[r²SCAN+rVV10] Li3AcBi2 (space group P-3m1, No. 164): formation energy from the elements = -0.88 eV/atom
[PBEsol, for one domain at 0 K] KHoTi2O6 (space group Pmc2_1, No. 26): magnitude of the longitudinal piezoelectric coefficient d33 along c = 16.5 pC/N
[r²SCAN] Cs5Pb3F11 (space group Ima2, No. 46): magnetic moment = 0.00 μ_B/atom
[r²SCAN] BaCaRh2H6 (space group Fm-3m): minimum over directions of the r2SCAN phonon-limited resistivity ρ at 300 K = 5.58 μΩ-cm, resistivity anisotropy ρ_max/ρ_min (r2SCAN) = 1, phonon-limited resistivity at 77 K from the Ziman formula (r2SCAN) = 0.26 μΩ-cm, temperature coefficient of the phonon-limited resistivity at 300 K in r2SCAN = 0.754 % per K, electron transport lifetime τtr at 300 K (Drude model, r2SCAN) = 27.0 fs, unscreened plasma frequency ωp from the r²SCAN functional = 5.71 eV
[a learned potential, at 300 K with vibrations, on a structure that the potential relaxed and DFT didn't] MoZn9 (space group P-3m1, No. 164): vibrationally corrected equilibrium volume at 300 K (machine learning interatomic potential) = 14.87 A^3/atom
[r²SCAN] nickel hydride (space group Fm-3m, No. 225): electrical resistivity of a square nanowire 8 nm wide at 300 K (r2SCAN) = 15.4 μΩ-cm
[PBEsol] LiCo2P2 (space group I4/mmm, No. 139): calculated band gap = 0.00 eV
[derived from strained cells' stresses (r²SCAN+rVV10)] thallium indium diselenide (space group P6_3/mmc, No. 194), temperature: 600, carriers: electrons, doping: 19: P-wave velocity VP = 3.3 km/s
[r²SCAN+rVV10 with independent particles and HSE06's gap] Rb2Sn2S5 (space group Cmcm, No. 63): linear absorption coefficient at a wavelength of 589 nm = 0.00 per μm
[r²SCAN] BWO (space group Aea2, No. 41): magnetic moment = 0.00 μ_B/atom
[r²SCAN] HgCd3Se4 (space group C2/m): magnetic moment = 0.00 μ_B/atom
[HSE06+D3] calcium hydride (space group P6_3/mmc, No. 194): formation energy from the elements = -0.43 eV/atom; vs measured: CaH2 (Pnma): formation enthalpy = -189 kJ/mol (298.15 K)